Calculated properties

Within HSE06 on r2SCAN geometries, an O atom (bonded to 2 In and 1 Ga; 3.24 Å from the defect) at interstitial H (charge -1; as a hydroxyl; nearest metals Zn at 2.3 Å, Ga at 2.3 Å, In at 2.6 Å, In at 2.8 Å and In at 2.8 Å) in low-density a-InGaZnO4 model with ρ = 4.75 g·cm⁻³ (remark: such values missed their lab check; a learned potential made the glass; it may ionize in a larger cell; metals trap two of the electrons, and in HSE06 such forms are almost never as stable as charge +1; includes a lasting rearrangement of the glass) is found to have a ¹⁷O QCC (C_Q) of 5.00 MHz.
Within LAK on r2SCAN geometries, an O atom (bonded to 1 In, 1 Ga and 1 Zn; 3.03 Å from the defect) at an O vacancy (charge +2; the missing O was bonded to 2 In and 1 Ga; nearest metals In at 2.2 Å, Ga at 2.9 Å, Zn at 3.2 Å, In at 3.4 Å and Ga at 3.8 Å) in amorphous In-Ga-Zn oxide (In:Ga:Zn = 2:1:1) (remark: such values missed their lab check; a learned potential made the glass) is found to have a ¹⁷O QCC (C_Q) of -3.71 MHz.
An O atom (bonded to 3 Ga at 1.82 to 1.95 Å) (the lower in coupling of 2 such) in amorphous Ga2O3 (defect-free, quenched sample 2) was studied in r2SCAN with semicore states (remark: such values missed their lab check; a learned potential made the glass), where its ¹⁷O QCC (C_Q) equals 4.41 MHz.
An O atom (bonded to 2 In and 1 Ga; 3.76 Å from the defect) at an O vacancy (charge 0; the missing O was bonded to 1 In, 1 Ga and 1 Zn; nearest metals Ga at 1.5 Å, In at 1.7 Å, Zn at 2.3 Å, In at 3.2 Å and Zn at 3.4 Å) in amorphous In-Ga-Zn oxide (In:Ga:Zn = 4:2:3) was studied in r²SCAN (remark: such values missed their lab check; a learned potential made the glass), where its ¹⁷O QCC (C_Q) equals 4.16 MHz and its EFG tensor asymmetry equals 0.81.
An O atom (bonded to 3 In and 1 Zn; to 2 In and 2 Zn without the defect; 2.85 Å from the defect) at an O vacancy holding two H (charge 0; as two H on metals; the missing O was bonded to 2 In and 2 Zn; nearest metals In at 2.1 Å, Zn at 2.2 Å, Zn at 2.3 Å, In at 2.3 Å and Zn at 3.3 Å) in indium zinc oxide (amorphous, 2 In per 1 Zn) was studied in HSE06 on r2SCAN geometries (remark: such values missed their lab check; a learned potential made the glass), where its ¹⁷O QCC (C_Q) equals 3.14 MHz.
Within LAK on r2SCAN geometries, an O atom (bonded to 4 Zn; 2.88 Å from the defect) at an O vacancy holding one H (charge +1; as H on metal; the missing O was bonded to 2 Ga and 1 Zn; nearest metals Ga at 1.7 Å, Zn at 1.8 Å, Ga at 3.0 Å, Zn at 3.5 Å and Zn at 3.5 Å) in gallium zinc oxide (amorphous, 1 Ga per 5 Zn) (remark: such values missed their lab check; a learned potential made the glass; includes a lasting rearrangement of the glass) is found to have a ¹⁷O QCC (C_Q) of 1.34 MHz.
An O atom (bonded to 1 In and 2 Ga; 2.64 Å from the defect) at an O vacancy holding two H (charge 0; as two H on metals; the missing O was bonded to 3 In and 1 Ga; nearest metals Ga at 1.9 Å, In at 2.2 Å, In at 2.3 Å, In at 2.5 Å and In at 3.4 Å) in indium gallium oxide (amorphous, 2 In per 1 Ga) was studied in LAK on r2SCAN geometries (remark: such values missed their lab check; a learned potential made the glass), where its ¹⁷O QCC (C_Q) equals 6.07 MHz.
An O atom (bonded to 2 In and 1 Ga; 2.05 Å from the defect) at interstitial H (charge -1; as a hydroxyl; nearest metals In at 2.7 Å, In at 2.8 Å, In at 2.9 Å, In at 3.0 Å and Zn at 3.1 Å) in a-In–Ga–Zn–O with cation ratio In:Ga:Zn = 3:1:1 was studied in LAK on r2SCAN geometries (remark: such values missed their lab check; a learned potential made the glass; metals trap two of the electrons, and in HSE06 such forms are almost never as stable as charge +1; includes a lasting rearrangement of the glass), where its ¹⁷O QCC (C_Q) equals 3.69 MHz.
Within r²SCAN, an O atom (bonded to 3 In and 1 Ga; 3.50 Å from the defect) at an O vacancy (charge 0; the missing O was bonded to 2 In and 1 Ga; nearest metals In at 1.6 Å, In at 1.8 Å, Ga at 2.2 Å, Ga at 3.6 Å and Ga at 3.7 Å) in amorphous In-Ga oxide (In:Ga = 1:1) (remark: such values missed their lab check; a learned potential made the glass) is found to have a ¹⁷O QCC (C_Q) of -2.29 MHz and an EFG tensor asymmetry of 0.22.
Within r²SCAN, an O atom (bonded to 1 In and 2 Zn; 2.85 Å from the defect) at interstitial H (charge -1; as H on metal; nearest metals Zn at 1.7 Å, In at 1.8 Å, In at 2.7 Å, Zn at 3.3 Å and In at 3.4 Å) in a-In–Ga–Zn–O with cation ratio In:Ga:Zn = 1:3:6 (remark: such values missed their lab check; a learned potential made the glass; usually not the lowest form at this charge) is found to have a ¹⁷O QCC (C_Q) of 5.43 MHz and an EFG tensor asymmetry of 0.31.
An O atom (bonded to 3 In and 1 Zn at 1.94 to 2.16 Å) in a-In–Ga–Zn–O with cation ratio In:Ga:Zn = 1:1:4 (no defects, quench #2) was studied in LAK on r2SCAN geometries (remark: such values missed their lab check; a learned potential made the glass), where its ¹⁷O QCC (C_Q) equals 1.67 MHz.
An O atom (bonded to 1 In and 2 Zn; 2.71 Å from the defect) at an O vacancy holding two H (charge +2; as one H on metal and a hydroxyl; the missing O was bonded to 2 In and 2 Zn; nearest metals Zn at 1.8 Å, In at 2.1 Å, In at 2.4 Å, Zn at 3.0 Å and Ga at 3.4 Å) in a-In–Ga–Zn–O with cation ratio In:Ga:Zn = 1:1:2 was studied in HSE06 on r2SCAN geometries (remark: such values missed their lab check; a learned potential made the glass), where its ¹⁷O QCC (C_Q) equals 4.86 MHz.
An O atom (bonded to 2 In and 1 Ga at 1.85 to 2.17 Å) in amorphous In-Ga-Zn oxide (In:Ga:Zn = 4:1:1) (defect-free, quenched sample 2) was studied in r2SCAN with semicore states (remark: such values missed their lab check; a learned potential made the glass), where its ¹⁷O QCC (C_Q) equals 4.38 MHz.
An O atom (bonded to 3 In and 1 Zn; 3.28 Å from the defect) at an O vacancy (charge +2; the missing O was bonded to 3 In and 1 Zn; nearest metals In at 2.1 Å, Zn at 2.5 Å, In at 2.6 Å, In at 2.6 Å and In at 3.5 Å) in indium zinc oxide (amorphous, 1 In per 1 Zn) was studied in HSE06 on r2SCAN geometries (remark: such values missed their lab check; a learned potential made the glass; includes a lasting rearrangement of the glass), where its ¹⁷O QCC (C_Q) equals 2.88 MHz.
Within r2SCAN with semicore states, an O atom (bonded to 3 Ga and 1 Zn at 1.84 to 2.31 Å) in amorphous In-Ga-Zn oxide (In:Ga:Zn = 1:2:1) (defect-free, quenched sample 1) (remark: such values missed their lab check; a learned potential made the glass) is found to have a ¹⁷O QCC (C_Q) of -3.35 MHz.
An O atom (bonded to 3 In and 1 Zn; 3.14 Å from the defect) at interstitial H (charge +1; as a hydroxyl; nearest metals In at 2.5 Å, In at 2.6 Å, Zn at 2.8 Å, In at 3.1 Å and Ga at 3.3 Å) in a-In–Ga–Zn–O with cation ratio In:Ga:Zn = 10:1:1 was studied in HSE06 on r2SCAN geometries (remark: such values missed their lab check; a learned potential made the glass), where its ¹⁷O QCC (C_Q) equals 2.75 MHz.